Ca4Mg2As2BiSb (Cm, No. 8) (ε_[001] = -0.5%, uniaxial) was studied in r²SCAN, where its electron effective mass equals 0.33 m_0.